bare Ru(0001) vs. methylated amorphous SiO2 standing in for SiOCH, σ(Si-CH3) = 2.8 nm⁻², σ(OH) = 1.4 nm⁻², initial uptake of tricarbonyl(2,3-dimethylbutadiene)ruthenium after the inhibitor bis(dimethylamino)dimethylsilane (100 Pa; a full layer wherever it stays), precursor pressure at the surface 10 Pa by transition-state theory on optB88-vdW//r2SCAN+rVV10 (no better than guessing on published processes) (remark: r2SCAN+rVV10 missed its lab check on sticking probabilities; first steps on ideal surfaces, not a film's selectivity; one patch of a glass that a learned potential made; the slab may have a lower form; this approach missed its lab check on selectivity; uptake on Ru(0001) may be too high; uptake on SiOCH may be too high) => decadic logarithm of the uptake rate ratio r(Ru(0001))/r(SiOCH) at 150 °C 3.3, decadic logarithm of the uptake rate ratio r(Ru(0001))/r(SiOCH) at 250 °C 2.7, decadic logarithm of the uptake rate ratio r(Ru(0001))/r(SiOCH) at 350 °C 2.3